First-principles data

* hexagonal Hg3Y [P6_3/mmc], (10-10) surface, thickness t = 11.3 Å: r2SCAN E_surf 0.83 J/m2
* monoclinic NbTaCd2O7 [Cm]: r2SCAN volumetric mass density 5.934 g/cc, mean nearest-neighbor separation 1.929 Å, a-axis lattice constant 6.788 Å, b-axis lattice constant 9.369 Å, lattice parameter c 5.467 Å, cell angle beta (conventional cell) 100.6 °
* Rh5V4, (100) film, ~8 Å thick ({110} of the parent cubic lattice), outermost Rh replaced by Co: r2SCAN (remark: doubtful) calculated bandgap 0.00 eV
* monoclinic AgCaGe2 [P2_1/m], (010) surface, thickness t = 6.4 Å: LDA electronic DOS in a window of about ±0.2 eV centered on the Fermi energy 0.343 states/eV per atom
* rhombohedral Cr3RhS6 [R-3]: OFR2 electronic DOS in a window of about ±0.4 eV centered on the Fermi energy 0.320 states/eV per atom, degree of spin polarisation around E_F 39.70 %, maximum site-projected spin moment 2.674 Bohr magnetons
* hexagonal Au2Nb [P6/mmm], rhenium at the gold position, Re doping level: 8.33%: HSEsol electronic DOS in a window of about ±0.4 eV centered on the Fermi energy 0.397 states/eV per atom
* Y3PdAl3Si2, (10-10) film, about 12 Å thick (on the ordered crystal's own axes), with Gd for the outermost Y: r2SCAN electronic DOS in a window of about ±0.2 eV centered on the Fermi energy 0.282 states/eV per atom, degree of spin polarisation around E_F -5.21 %, maximum site-projected spin moment 7.154 Bohr magnetons
* orthorhombic InHg2CsSe4 [I222]: PBEsol lowest optical phonon frequency at Γ (imaginary shown as negative) 21.97 cm^-1